First-principles data

Within DFT-PBE, CsNaOs4O12 in I-4m2 is found to have an average DOS within approximately ±0.4 eV of the Fermi level of 0.540 states/eV per atom. Within DFT (LDA), Co7 Cu1 Ta4 in #12 is found to have an average DOS within approximately ±0.4 eV of the Fermi level of 1.339 states/eV per atom. Within GFN1-xTB (tight binding), Nb1 Se4 W1 in #12 is found to have an average DOS within approximately ±0.4 eV of the Fermi level of 0.642 states/eV per atom. Within DFT (LDA), As1 Ga2 N1 in #8 (+1% biaxial strain in (001), no Poisson relaxation) is found to have an average DOS within approximately ±0.4 eV of the Fermi level of 0.073 states/eV per atom.